Task: estimate the DFT-PBEsol result for CsIn$_2$SbAs (Pmmn).
Answer: resistivity at 300 K of a square wire 8 nm wide 26.6 μΩ cm

Q: What does DFT-PBEsol give for WC-type niobium(III) nitride (P-6m2)?
A: The resistivity at 300 K of a square wire 8 nm wide is 78.1 μΩ cm.